Calculated properties

Formula & Symmetry & Theory & Remark & Result \\
\hline
MoNbTa2P4 & Pmm2 & WC & doubtful: it includes the strain energy of another functional's geometry & formation energy -0.95 eV/atom \\
In2Al3As3Bi2 & Imm2 & HSE06 hybrid DFT & - & computed smallest direct gap 0.220 eV \\